the gas-phase reaction HfCpCl3 + Si(NH2)4 → Hf(NH2)Cl3 + Si(NH2)3(cyclo[CHCHCHCHCH]), second reactant: a molecular model of an amino group; surface modeled: silicon nitride; PBE0-D3(BJ)//ωB97X-D3(BJ) (remark: not checked against measurements); reaction enthalpy at 298 K: 139.1 kJ/mol
polar orthorhombic HfO2 with Ti substituting for 12.5% of the cations, σ = 0, Hf28Ti4O64 SQS (one configuration), monodomain, direction 1 = longest axis, direction 3 = +P defined from the fluorite structure; PBEsol (remark: not checked against measurements; functionals disagree widely); piezoelectric constant e33: -1.74 C/m²
Si, Zn substitutional adjacent to Fe at an interstitial site, charge -1, spin 3/2, about C3v symmetry, nucleus: Si with 4 Si at 2.34 to 2.39 Å and 1 Fe at 2.46 Å, 2.46 Å from the atom with the most spin, mean of 3 alike; HSE06 (remark: the isotropic part lacks core polarization); isotropic ²⁹Si hyperfine coupling a: -3.05 MHz; axial ²⁹Si hyperfine coupling b (A∥ = a + 2b): 1.00 MHz
reaction Mo(Cp)* → Mo* + (Cp)* on Mo(110) precovered with 10.7 O per nm², slab cell with a surface area of 1.12 nm²; harmonic transition-state theory on r2SCAN+rVV10//rev-vdW-DF2 (remark: the same calculation in rev-vdW-DF2 missed its lab check on clean surfaces' barriers; the layer rearranges into a higher form than its reference, and a lower one may exist; the layer has a lower arrangement that the search missed; the saddle has no imaginary mode on a rigid slab; DFT didn't follow the whole path); log10 of the backward rate constant in s⁻¹ (300 °C, per site at unit coverages): -2.4
amorphous ternary oxide containing indium and zinc in a mole ratio of 1 to 2, O atom (bonded to 1 In and 3 Zn at 1.97 to 2.20 Å), defect-free quenched configuration #1; r2SCAN with semicore states (remark: such values missed their lab check; a learned potential made the glass); quadrupole coupling C_Q of ¹⁷O: -1.90 MHz
AlH⁻ formation through loss of neutral CF3 in DEA to gaseous AlH(CF3); r2SCAN-D4//ωB97X-D3(BJ) (remark: not checked against measurements); thermochemical threshold energy at 0 K: 1.57 eV
amorphous ternary oxide containing gallium and zinc in a mole ratio of 1 to 1, O atom (bonded to 2 Ga and 1 Zn; 3.20 Å from the defect) at interstitial H (charge -1; as H on metal; nearest metals Zn at 1.7 Å, Zn at 1.9 Å, Zn at 2.3 Å, Zn at 2.8 Å and Zn at 3.0 Å); r2SCAN (remark: not checked against measurements; a learned potential made the glass; usually not the lowest form at this charge; includes a lasting rearrangement of the glass; without the cell's charged background, about 0.2 eV higher per unit of positive charge; with the core hole its sign may differ); initial-state O 1s binding-energy shift (relative to its element's mean in the defect-free film): -0.03 eV; initial-state O 1s binding-energy shift (relative to the same atom without the defect): 0.24 eV
amorphous InGaZnO4, O atom (bonded to 1 In and 3 Zn at 2.00 to 2.23 Å), defect-free, quenched sample 6; r2SCAN with semicore states (remark: such values missed their lab check; a learned potential made the glass); quadrupole coupling C_Q of ¹⁷O: 2.97 MHz
single gas-phase pair of neutral Ne and V atoms, interaction energy as a fraction of the bare internuclear repulsion, lowest state identified; scalar-relativistic r2SCAN (remark: not checked against measurements; r2SCAN's free V atom has a configuration that isn't the lowest in CCSD(T)); screening function (0.7 Å apart): 0.0348; screening function (0.8 Å apart): 0.0253; screening function (0.9 Å apart): 0.0189; screening function (1 Å apart): 0.0141; screening function (1.1 Å apart): 0.0101; screening function (1.2 Å apart): 0.00708
Rh adatom on Ir(100); transition-state theory on RPBE with r2SCAN+rVV10's prefactor (remark: the same calculation in r2SCAN+rVV10 missed its lab check on barriers); rate per path of hopping in the easiest direction (25 °C): 0.00025 s⁻¹; rate per path of hopping in the easiest direction (100 °C): 0.42 s⁻¹; rate per path of hopping in the easiest direction (250 °C): 2000 s⁻¹; rate per path of hopping in the easiest direction (400 °C): 220000 s⁻¹
In in place of one Rh atom 5.2 Å below the Rh(110) surface; RPBE on rescaled rev-vdW-DF2 geometries (remark: the same calculation in rev-vdW-DF2 missed its lab check on pure metals); substitution energy (In taken from gaseous InH3 minus 3/2 H2, Rh returned to solid Rh): -1.89 eV
polar orthorhombic (Pca21) HfO2, film orientation (111), biaxial strain ε = 0%; LDA (remark: not checked against measurements); mean static permittivity (at fixed strain): 21.1; static permittivity normal to the film (at fixed strain): 21.2; mean optical permittivity: 5.16; static permittivity along the long axis a (at fixed strain): 19.0; static permittivity along b (at fixed strain): 23.5; static permittivity along the polar axis c (at fixed strain): 20.8